Simulation summary

formula	case	theory	remark	isotropic average Tr(A)/3 of the ⁶⁹Ga hyperfine tensor [MHz]	principal ⁶⁹Ga hyperfine coupling constant of smallest magnitude [MHz]	⁶⁹Ga HFC tensor principal value of intermediate magnitude [MHz]	largest-magnitude principal value of the ⁶⁹Ga hyperfine tensor [MHz]
low-density amorphous structure of InGaZnO4 at 5.53 grams per cubic centimetre	Ga atom (neighbours O at 1.84, 1.87 and 1.87 Å; nearest metal Zn at 2.56 Å; 2.09 Å from the defect) with the most spin in its sphere at an O vacancy (charge +1; the missing O was bonded to 2 Ga and 2 Zn; nearest metals Zn at 1.8 Å, Ga at 2.1 Å, Ga at 2.4 Å, Zn at 2.6 Å and Ga at 3.1 Å)	LAK on r2SCAN geometries	not checked against measurements; a learned potential made the glass; the isotropic part lacks core polarization; this form is never the stable one in HSE06	1423	1350	1351	1569
amorphous GaZnO_x (Ga/Zn = 1/1)	Ga atom (neighbours O at 1.82, 1.83, 1.86 and 1.90 Å; nearest metal Ga at 3.10 Å; 4.42 Å from the defect) at an O vacancy holding one H (charge 0; as H on metal; the missing O was bonded to 2 Ga and 1 Zn; nearest metals Ga at 1.6 Å, Ga at 1.9 Å, Zn at 2.5 Å, Zn at 3.0 Å and Zn at 3.3 Å)	LAK on r2SCAN geometries	not checked against measurements; a learned potential made the glass; the isotropic part lacks core polarization; this form is never the stable one in HSE06	23.1	21.6	21.9	25.8